Computed values

RuAl(110) on Li2O(111) (antifluorite structure) | r2SCAN+rVV10 (remark: this method failed a lab check: a work of adhesion's change between two substrates) | ideal work of separation (W_sep) 0.780 J/m2 | work of adhesion W_ad (at most 2γ_metal) 0.775 J/m2 | wetting angle 135 °
ZnGa2O4(111) with a MoSe2(0001) overlayer | r2SCAN+rVV10 with HSE06 band edges | VBM of MoSe2 relative to ZnGa2O4 0.271 eV | CBM of MoSe2 relative to ZnGa2O4 -2.75 eV